When the point defect F_Te in hexagonal zinc telluride (P63mc) (in the growth that favours it most) is calculated with r2SCAN+rVV10 with HSE06 band edges, the formation energy in the +1 charge state with the Fermi level at the valence band maximum is 0.85 eV, the formation energy in the 0 charge state with the Fermi level at the valence band maximum is 2.58 eV and the formation energy in the -1 charge state with the Fermi level at the valence band maximum is 3.28 eV.